Within CCSD(T)//PBE0-D3(BJ), the gas-phase reaction SiMe(NMe2)3 + H2O → SiMe(NMe2)2(OH) + HNMe2 (remark: not checked against measurements) is found to have an enthalpy of reaction at 298 K of -42.2 kJ mol⁻¹.

Within r²SCAN-D4//ωB97X-D3(BJ), the gas-phase reaction Ni(tmeda)Cl2 + SiH2Cl2 → NiH(tmeda)Cl + SiHCl3 (tmeda: tetramethylethylenediamine) (remark: not checked against measurements; a ground state's spin is unsure) is found to have a ΔH_rxn at 298 K of 71.0 kJ mol⁻¹.

Within r²SCAN-D4//PBE0-D3(BJ), the gas-phase reaction NbH3Cp2 → NbH3Cp + Cp (remark: not checked against measurements) is found to have an enthalpy of reaction at 298 K of 449.1 kJ mol⁻¹.

Within CCSD(T)//PBE0-D3(BJ), the gas-phase reaction MoO2Cl2 → MoOCl2 + O (remark: not checked against measurements) is found to have an enthalpy of reaction at 298 K of 589.6 kJ mol⁻¹.

the gas-phase reaction Ti(iBu)(OMe)3 → TiH(OMe)3 + Me2C=CH2 was studied in r²SCAN-D4//PBE0-D3(BJ) (remark: not checked against measurements), where its enthalpy of reaction at 298 K equals 109.1 kJ mol⁻¹.

Within optB88-vdW//PBE0-D3(BJ), the gas-phase reaction SiBr2Cl2 → SiBrCl2 + Br is found to have an enthalpy of reaction at 298 K of 352.2 kJ mol⁻¹.

the gas-phase reaction (CH3)2NNH2 → CH3NNH2 + CH3 was studied in CCSD(T)//PBE0-D3(BJ) (remark: not checked against measurements), where its enthalpy of reaction at 298 K equals 268.3 kJ mol⁻¹.

Within ωB97M-V//PBE0-D3(BJ), the gas-phase reaction CH3N(CH3)CH2CHCH2 → CH3N(CH3)CHCHCH2 + H (remark: not checked against measurements) is found to have an enthalpy of reaction at 298 K of 325.4 kJ mol⁻¹.

the gas-phase reaction AlHI2 → AlI + HI was studied in PBE0-D3(BJ) (remark: the same calculation in ωB97M-V missed its lab check), where its enthalpy of reaction at 298 K equals 203.8 kJ mol⁻¹ and its reaction entropy ΔS at T = 298 K and p = 1 bar equals 128 J/(mol K).

Within ωB97M-V//PBE0-D3(BJ), the gas-phase reaction Al(CH3CH(CH2)CH3)2(CH3) → Al(CH3CH(CH2)CH3)(CH3CHCH2)(CH3) + CH3 (remark: not checked against measurements) is found to have an enthalpy of reaction at 298 K of 320.3 kJ mol⁻¹.

the gas-phase abstraction AlF3 + CH3 → AlF2 + CH3F was studied in ωB97M-V//ωB97X-D3(BJ), where its ΔH_rxn at 298 K equals 182.9 kJ mol⁻¹, its Gibbs free energy of reaction at 100 °C and 1 bar equals 177.5 kJ mol⁻¹, its Gibbs free energy of reaction at 200 °C and 1 bar equals 176.6 kJ mol⁻¹, its Gibbs free energy of reaction at 300 °C and 1 bar equals 176.0 kJ mol⁻¹ and its Gibbs free energy of reaction at 400 °C and 1 bar equals 175.7 kJ mol⁻¹.

Within ωB97M-V//ωB97X-D3(BJ), the gas-phase abstraction Cu(iPr-amd) + H → Cu(CH3CH(CH2)NC(CH3)NCH(CH3)CH3) + H2 (iPr-amd: N,N'-diisopropylacetamidinate) (remark: this method missed its lab check on transition metals' reaction enthalpies) is found to have a ΔH_rxn at 298 K of -33.3 kJ mol⁻¹, a Gibbs free energy of reaction at 100 °C and 1 bar of -35.5 kJ mol⁻¹, a Gibbs free energy of reaction at 200 °C and 1 bar of -36.4 kJ mol⁻¹, a Gibbs free energy of reaction at 300 °C and 1 bar of -37.4 kJ mol⁻¹ and a Gibbs free energy of reaction at 400 °C and 1 bar of -38.4 kJ mol⁻¹.

Within optB88-vdW//PBE0-D3(BJ), the gas-phase reaction AlHCl2 → AlCl + HCl (remark: the same calculation in ωB97M-V missed its lab check) is found to have an enthalpy of reaction at 298 K of 202.8 kJ mol⁻¹.

Within PBE0-D3(BJ)//ωB97X-D3(BJ), the gas-phase oxidative addition Pt(acac)2 + Si2H6 → Pt(SiH3)2(acac)2 (acac: acetylacetonate) (remark: the same calculation in ωB97M-V missed its lab check on transition metals' reaction enthalpies) is found to have a ΔH_rxn at 298 K of -85.5 kJ mol⁻¹.

Within RPBE//PBE0-D3(BJ), the gas-phase reaction RuF4 → RuF3 + F (remark: not checked against measurements) is found to have an enthalpy of reaction at 298 K of 363.5 kJ mol⁻¹.

the gas-phase reaction NH2CH2CH2NH2 → CH2CH2NH2 + NH2 was studied in r²SCAN+rVV10//PBE0-D3(BJ) (remark: not checked against measurements), where its enthalpy of reaction at 298 K equals 330.0 kJ mol⁻¹.

the gas-phase reaction AlH2(Me-amd) → AlH2(CH3) + CH3NCNCH3 (Me-amd: N,N'-dimethylacetamidinate) was studied in PBE0-D3(BJ) (remark: not checked against measurements), where its enthalpy of reaction at 298 K equals 276.6 kJ mol⁻¹ and its reaction entropy ΔS at T = 298 K and p = 1 bar equals 199 J/(mol K).

Within PBE0-D3(BJ), the gas-phase reaction CH3CH(CH3)NCCHNC(CH3)CH3 → CH3C(CH3)NCH + CH3CH(CH3)NC (remark: not checked against measurements) is found to have an enthalpy of reaction at 298 K of 203.3 kJ mol⁻¹ and a reaction entropy ΔS at T = 298 K and p = 1 bar of 182 J/(mol K).

the gas-phase reaction Sn(iPr)Cl3 → SnHCl3 + propene was studied in r²SCAN-D4//PBE0-D3(BJ) (remark: not checked against measurements), where its enthalpy of reaction at 298 K equals 127.4 kJ mol⁻¹.

Within PW6B95-D3(BJ)//ωB97X-D3(BJ), the gas-phase ligand exchange Ru(dmpd)2 + AlH3 → RuH(dmpd) + AlH2(dmpd) (dmpd: 2,4-dimethylpentadienyl) (remark: not checked against measurements) is found to have a ΔH_rxn at 298 K of 169.9 kJ mol⁻¹.

Within CCSD(T)//PBE0-D3(BJ), the gas-phase reaction SnMe4 + H2O → SnMe3(OH) + CH4 (remark: not checked against measurements) is found to have an enthalpy of reaction at 298 K of -49.8 kJ mol⁻¹.

the gas-phase reaction Hf(CH3)2Cp2 + SiH(NH2)3 → HfH(CH3)Cp2 + Si(CH3)(NH2)3 (second reactant: a molecular model of a hydride on nitride; surface modeled: silicon nitride) was studied in ωB97M-V//ωB97X-D3(BJ) (remark: not checked against measurements), where its ΔH_rxn at 298 K equals -19.8 kJ mol⁻¹, its Gibbs free energy of reaction at 100 °C and 1 bar equals -24.0 kJ mol⁻¹, its Gibbs free energy of reaction at 200 °C and 1 bar equals -25.0 kJ mol⁻¹, its Gibbs free energy of reaction at 300 °C and 1 bar equals -25.9 kJ mol⁻¹ and its Gibbs free energy of reaction at 400 °C and 1 bar equals -26.9 kJ mol⁻¹.

the gas-phase reaction Ru(PhEt)(chd) → Ru(chd) + PhEt (PhEt: ethylbenzene, chd: 1,3-cyclohexadiene) was studied in optB88-vdW//PBE0-D3(BJ) (remark: not checked against measurements), where its enthalpy of reaction at 298 K equals 295.7 kJ mol⁻¹.

Within PBE0-D3(BJ)//ωB97X-D3(BJ), the gas-phase ligand exchange GaF3 + AlI3 → GaF2I + AlFI2 (remark: not checked against measurements) is found to have a ΔH_rxn at 298 K of -79.1 kJ mol⁻¹.